## TaCr8 (I4/mmm)
TM results
electronic density of states near the Fermi level (within about 0.2 eV): 0.601 states/eV per atom

## Ta4Mo3 (I4/mmm), under uniaxial strain of +2% in the [100] direction
WC results
electronic density of states near the Fermi level (within about 0.2 eV): 0.819 states/eV per atom

## Ce2O2Cl5 (Cmmm)
LDA+U results
electronic density of states near the Fermi level (within about 0.2 eV): 0.632 states/eV per atom

## Li5SbO4 (C2/m)
TM results
electronic density of states near the Fermi level (within about 0.2 eV): 0.378 states/eV per atom

## Nb3Mo3PbGe (R3), uniaxial strain ∥ [0001]: +3%, transverse dimensions constant
HSEsol+SOC results
electronic density of states near the Fermi level (within about 0.2 eV): 0.348 states/eV per atom

## IrPtAg2Al4 (P4mm), under uniaxial strain of +3% in the [100] direction
r²SCAN+SOC results
electronic density of states near the Fermi level (within about 0.2 eV): 0.293 states/eV per atom
strain energy: 4.183 meV atom⁻¹
longitudinal stress in uniaxial tension (+) or compression (−): 1.904 GPa

## Hf2V (C2/m)
DFT (PBEsol) results
electronic density of states near the Fermi level (within about 0.2 eV): 1.282 states/eV per atom

## ordered Ge0.5Sn0.5TiC (I-4m2)
DFT (PBEsol) results
electronic density of states near the Fermi level (within about 0.2 eV): 0.773 states/eV per atom

## CrCu3Te4 (P-43m)
MGGAC results
electronic density of states near the Fermi level (within about 0.2 eV): 0.418 states/eV per atom
spin polarization around the Fermi energy: 24.75 %
maximum site-projected spin moment: 2.664 μB

## Pd5Ag2Se (I4mm)
HSE03+SOC results
electronic density of states near the Fermi level (within about 0.2 eV): 0.309 states/eV per atom

## PdSe (R-3m)
rVV10 results
electronic density of states near the Fermi level (within about 0.2 eV): 0.614 states/eV per atom
Fermi velocity averaged over the Fermi surface: 6.026 10⁵ m/s

## VB4 (Immm)
HISS results
electronic density of states near the Fermi level (within about 0.2 eV): 0.241 states/eV per atom
Voigt–Reuss–Hill shear modulus: 258.3 GPa
Hill Young's modulus E_H: 595.9 GPa
isotropic Poisson ratio (VRH): 0.153
polycrystalline longitudinal sound velocity: 12.40 km/s
isotropic aggregate V_S: 7.937 km/s

## BaCu2InSe3S (Cm)
DFT (PBEsol) results
electronic density of states near the Fermi level (within about 0.2 eV): 0.359 states/eV per atom

## CuGe (Immm)
DFT (PBEsol) results
electronic density of states near the Fermi level (within about 0.2 eV): 0.330 states/eV per atom
Fermi velocity averaged over the Fermi surface: 8.058 10⁵ m/s

## CoPd2CuSn4 (P3m1), constrained to the CoAu2CuSn4 lattice
hybrid DFT (HSE06) results
electronic density of states near the Fermi level (within about 0.2 eV): 0.450 states/eV per atom

## Cd3Se2Te (P-3m1)
rev-vdW-DF2 results
electronic density of states near the Fermi level (within about 0.2 eV): 0.266 states/eV per atom
Voigt–Reuss–Hill shear modulus: 25.41 GPa
Hill Young's modulus E_H: 66.71 GPa
isotropic Poisson ratio (VRH): 0.313
polycrystalline longitudinal sound velocity: 3.662 km/s
isotropic aggregate V_S: 1.912 km/s

## FeIr4Zn2Sn (P4/mmm)
v2-sregTM results
electronic density of states near the Fermi level (within about 0.2 eV): 0.201 states/eV per atom
spin polarization around the Fermi energy: 31.89 %
maximum site-projected spin moment: 3.229 μB

## Ge7C (P-43m), ε_biax = +1.6% in the (111) plane
GFN1-xTB (tight binding) results
electronic density of states near the Fermi level (within about 0.2 eV): 0.099 states/eV per atom
strain energy: 4.960 meV atom⁻¹
⟨σ_∥⟩ (tension positive): 2.281 GPa

## Ir7Sn (Fm-3m), constrained to the Pt7Sn lattice
hybrid DFT (HSE06) results
electronic density of states near the Fermi level (within about 0.2 eV): 0.546 states/eV per atom

## HfNi2Ru4Zn (Amm2), -1.5% biaxial strain in the (001) plane
AM05 results
electronic density of states near the Fermi level (within about 0.2 eV): 0.925 states/eV per atom

## VRu2TiN4 (P3m1)
rSCAN results
remark: doubtful: the average over energy may be far from the value at the Fermi level itself, and can even change the other way
electronic density of states near the Fermi level (within about 0.2 eV): 0.385 states/eV per atom

## K2NaZnF6 (I4/m)
hybrid DFT (HSE06) results
electronic density of states near the Fermi level (within about 0.2 eV): 0.623 states/eV per atom

## AgNiSn (F-43m)
M06-SX results
electronic density of states near the Fermi level (within about 0.2 eV): 0.358 states/eV per atom
Fermi velocity averaged over the Fermi surface: 12.36 10⁵ m/s

## Ta2Au2C (R-3m)
BEEF-vdW results
electronic density of states near the Fermi level (within about 0.2 eV): 0.528 states/eV per atom